Calculated properties

When the aqueous cleavage of the W-N bond of WO2(OH)-NHWO2OH (a cluster model of the oxidised surface of a nitride of W) by HF2⁻ (3 further explicit waters, etchant at 1 mol/L, a path on which the metal first binds the new group) is calculated with LC-ωPBE-D3(BJ)/SMD//B3LYP-D4 (remark: this method missed its lab check; the metal has fewer neighbors than in many solids, so may react far more easily than its film; the metal may hold too few waters; ωB97M-V's barriers on metals are below measured ones; forms with a further bridge, which can be much lower, were left out), the Gibbs free energy of activation ΔG‡ at 25 °C for the greatest climb from the reactants or any previously reached minimum is 34.2 kJ mol⁻¹ and the log10 of the Eyring rate constant per bond (s⁻¹) at 25 °C and 1 M etchant is 6.8.